Simulation summary

| Crystal | Case | Method | Remark | Energy cost of releasing the etch product from the surface into the gas phase [eV] |
|---|---|---|---|---|
| (100) surface of β-ZrF4 | reaction Zr(CO)2* + 4 F* → Zr vacancy + ZrF4(CO)2(g) at a top Zr atom (originally bonded to 6 F), 1.54 nm² surface cell | HSE06-D3(BJ)//r2SCAN+rVV10 | not checked against measurements | 3.22 |